Computed values

Q: What does r2SCAN give for F on O's site next to a vacancy of Si in HfSiO4 (space group I41/amd) (charge -3) (remark: such values missed their lab check, which had only other elements; the frozen core may make Hf's shifts 10 to 20% too large)?
A: The initial-state Hf 4f binding-energy shift from the perfect crystal (one atom 2.4 Å from the defect's centre) is -1.25 eV, the initial-state Hf 4f binding-energy shift from the perfect crystal (one atom 2.8 Å from the defect's centre) is -0.74 eV, the initial-state Hf 4f binding-energy shift from the perfect crystal (one atom 3.2 Å from the defect's centre) is -1.86 eV, the initial-state Hf 4f binding-energy shift from the perfect crystal (mean over 2 atoms 3.9 Å from the defect's centre, the lower in value of 2 sorts there) is -1.62 eV and the initial-state Hf 4f binding-energy shift from the perfect crystal (one atom 3.9 Å from the defect's centre, the higher in value of 2 sorts there) is -1.43 eV.